Relaxed structures from a DFT study of a free-standing 0.48 nm diameter [111] nanowire of TiN (Fm-3m); 14 atoms per repeat

They can include metastable forms, forms that only their symmetry keeps from distorting, and reference structures, such as a clean host or a free molecule. Many lattices were held, and may come from another functional.

A wire (7 N and 7 Ti atoms, spin-polarized), relaxed in r2SCAN:
14
Lattice="7.3346 0 0 0 14.5 0 0 -7.25 12.5574" pbc="T F F"
N 5.988 2.99 4.826
N 1.346 4.262 4.826
Ti 2.362 2.637 5.043
Ti 4.973 4.615 5.044
Ti 4.973 2.064 6.028
Ti 2.361 5.186 6.029
Ti 0 3.625 6.28
N 3.667 3.625 6.279
N 1.361 2.05 6.458
N 5.974 5.2 6.459
N 5.996 2.686 7.555
N 1.339 4.562 7.556
Ti 2.353 3.062 7.759
Ti 4.982 4.187 7.76
